Calculated properties

diamond cubic Si, S-vacancy complex (V_Si–S_Si), charge +1, spin 1/2, about Cs symmetry, nucleus: Si with 4 Si at 2.35 to 2.36 Å, 3.81 Å from the atom with the most spin
functional: PBEsol on HSE06 geometries
atomic spin population (Voronoi partitioning): 0.035 electrons